Simulation summary

Compound	Symmetry	System	Theory	Electron affinity [eV]
α-CsCl	Pm-3m	(110) face, film 8.6 angstroms in thickness	GGA-PBEsol	1.04